Formula; Symmetry; System; Method; Remark; Result
MgZr3N; Pmmm; -; r2SCAN+rVV10; -; average volume per atom 19 Å³ per atom
tetragonal ordered Cd₀.₂₅Hg₀.₂₅Zn₀.₅Te; P4̄m2; -; hybrid DFT (HSE06); -; lowest optical phonon frequency at Γ (imaginary shown as negative) 29.39 cm-1
monoclinic Ta₃GeAs₅; C2; -; DFT (r2SCAN); -; heat of formation -0.1 eV atom⁻¹
rhombohedral KB₂NbO₆; R3̄; -; SevenNet-l3i5 (machine-learned potential); -; lowest optical phonon frequency at Γ (imaginary shown as negative) 102.9 cm-1
tetragonal Mn₃Pd₂; P4/mmm; -; DFT (r2SCAN); "not the ground state; doubtful: it relaxed to a cell whose proportions differ from the given one's by over 8%; without LO-TO splitting"; highest Γ-point phonon frequency 248 cm-1
rhombohedral PbP; R3m; -; r2SCAN+rVV10; doubtful; unit-cell edge length c 23.40 Å
tetragonal ordered Ba₀.₅Ca₁.₅Zn; P4mm; -; HISS; -; average volume per atom 34 Å³ per atom
tetragonal SrCu₂; I4₁/amd; -; DFT (PBEsol); -; "N(E) within ~0.2 eV of EF 0.417 states/eV per atom; Drude plasma energy ħω_p averaged over directions 4.352 eV; in-plane Drude plasma frequency 3.820 eV; intraband plasma frequency ωp (E ∥ c) 5.258 eV; ρ0λ averaged over transport directions 16.90 10⁻¹⁶ Ω m²; basal-plane ρλ 23.06 10⁻¹⁶ Ω m²"
rhombohedral Be₂Cd₂HgS₅; R3m; -; PET-OMat-S+D3(BJ) (machine-learned potential); -; bulk modulus B0 65 GPa
tetragonal Sc₂MgSi₂; P4/mbm; on the lattice of Sc2AlSi2; DFT-LDA; doubtful; N(E) within ~0.2 eV of EF 0.386 states/eV per atom
trigonal Cd₂HgZn₃S₆; P3m1; -; hybrid DFT (HSE06); doubtful: it includes the strain energy of another functional's geometry; heat of formation -0.7 eV atom⁻¹
Pt5Ag3; R-3m; on the lattice of Pt5Pd3; DFT (PBEsol); -; N(E) within ~0.2 eV of EF 0.702 states/eV per atom
CdGa4Sb4Te; R3m; -; DFT (PBEsol); -; "lowest optical phonon frequency at Γ (imaginary shown as negative) 26.82 cm-1; lattice thermal conductivity at 300 K, averaged over x, y and z 7.804 W m⁻¹ K⁻¹; κL perpendicular to c at 300 K 9.230 W m⁻¹ K⁻¹; mean phonon thermal conductivity κph at 300 K, excluding phonon-isotope scattering 7.954 W m⁻¹ K⁻¹"
Fe3CoMn2; P4/mmm; at 10 GPa; DFT-LDA; -; net magnetic moment μ 0.0 Bohr magnetons per atom
diamond (C); -; +2.25% shear strain between [001] and [110]; DFT-LDA; -; "strain energy per atom 5.164 meV per atom; shear stress 13.35 GPa"
orthorhombic MnPt₃O₆; Cmmm; -; DFT (r2SCAN); not the ground state; max. atomic spin moment ms 4.397 μB
cubic ZrAl₃; -; at 12 GPa; r2SCAN+SOC; -; "N(E) within ~0.2 eV of EF 0.400 states/eV per atom; Fermi velocity averaged over the Fermi surface 7.712 10⁵ m/s"
NbTiSb; P4/nmm; -; hybrid DFT (HSE06); -; N(E) within ~0.2 eV of EF 0.541 states/eV per atom
orthorhombic ordered Ga₀.₅Al₀.₅Sb; Pmc2₁; -; SCAN0; -; calculated Eg^dir 1.813 eV
rhombohedral HfS₂; R3̄m; -; rVV10; -; E − E_1T 8.78 meV per atom
orthorhombic Si₂Ge₃C; Imm2; +1% biaxial strain in the (001) plane; SCAN; -; N(E) within ~0.2 eV of EF 0.026 states/eV per atom
tetragonal ZrIr₂Ni; P4/mmm; -; DFT (r2SCAN); -; "unit-cell parameter a 3.931 Å; unit-cell edge length c 3.807 Å; calculated density 15.08 g cm⁻³; average nearest-neighbor distance 2.736 Å"
trigonal TiMoS₃Se; P3m1; +2.25% uniaxial strain along [11-20]; vdW-DF-cx; -; "N(E) within ~0.2 eV of EF 0.359 states/eV per atom; strain energy per atom 4.489 meV per atom; longitudinal stress in uniaxial tension (+) or compression (−) 3.315 GPa"
rhombohedral NiSnO₃; R3̄; -2.25% uniaxial strain along [11-20], other dimensions held; DFT (PBEsol); -; net magnetic moment μ 0.4 Bohr magnetons per atom